DFT results

Within ωB97M-V/SMD//B3LYP-D4 with no outer waters, aqueous [Ru(C2H4N4)(H2O)5]³⁺ (octahedral, doublet, ligand bound by 1 ring N, protonated at ring N; ligand, in any protonation state: 3-amino-1,2,4-triazole) is found to have a Ru-N(ring) bond order (Wiberg) of 0.62, a minimum Ru–water Wiberg bond order of 0.32 and a largest Ru–water Wiberg bond order of 0.40.
Within ωB97M-V/SMD//B3LYP-D4 with no outer waters, [Ru(C$_{2}$H$_{3}$N$_{3}$)(H$_{2}$O)$_{5}$]²⁺(aq) (octahedral, singlet, ligand bound by 1 ring N, protonated at ring N; ligand, in any protonation state: 1,2,4-triazole) is found to have a Ru-N(ring) bond order (Wiberg) of 0.47, a minimum Ru–water Wiberg bond order of 0.24 and a largest Ru–water Wiberg bond order of 0.30.
Within ωB97M-V/SMD//B3LYP-D4 with no outer waters, aqueous [Ru(C3H4N2)2(H2O)4]³⁺ (octahedral, doublet, ligand bound by 2 ring N, protonated at ring N ×2; ligand, in any protonation state: imidazole) is found to have a Ru-N(ring) bond order (Wiberg) of 0.55, a minimum Ru–water Wiberg bond order of 0.31 and a largest Ru–water Wiberg bond order of 0.33.